formula & symmetry & system & method & result \\
\hline
spinel CdCr$_2$S$_4$ & Fd-3m, No. 227 & +0.5% biaxial strain in the (001) plane & r²SCAN & lowest optical phonon at the zone centre (negative if imaginary) 94.68 cm⁻¹ \\
GeSi$_3$Sn$_2$ & Imm2, No. 44 & +3% uniaxial strain along [010] & GGA-PBE & density of states within about 0.2 eV of the Fermi level 0.141 states/eV per atom; energy relative to the unstrained cell 6.040 meV/atom; uniaxial stress, positive in tension 2.364 GPa \\